Simulation summary

When amorphous Ga-Zn mixed oxide with a molar Ga-to-Zn ratio of 1:2 (undefected host, quenched structure no. 2) is calculated with r2SCAN ΔSCF (remark: such values missed their lab check; a learned potential made the glass), the avg. O 1s − Ga 2p BE separation shift (sample minus β-Ga2O3 crystal) is -0.19 eV and the shift in the average binding-energy separation (O 1s minus Zn 2p) with respect to crystalline ZnO is -0.35 eV. We ran PBEsol on r2SCAN geometries on ruthenium interstitial in amorphous Cu50Ta50 (inserted into the largest voids, then relaxed, average over sites) (remark: the same calculation in r2SCAN missed its lab check; a learned potential made the glass; other atoms move most in some hops; single hops understate the barrier to diffusion) and found that its smallest single-jump activation barrier is 1.04 eV.